r²SCAN run on rhombohedral Ca₂LaTaO₆ (space group #148), -0.8% biaxial strain in the (0001) plane finished: calculated smallest direct gap = 4.696 eV
HSE run on β-tellurium trioxide, -1.5% uniaxial strain along [0001] finished: calculated smallest direct gap = 3.037 eV
HISS run on hexagonal MgCdSSe (space group #186) finished: calculated smallest direct gap = 2.776 eV, hole mass (harmonic mean over directions) = 0.500 m_e
rVV10 run on Bi4S3OCl4 (space group P3m1) finished: calculated smallest direct gap = 1.766 eV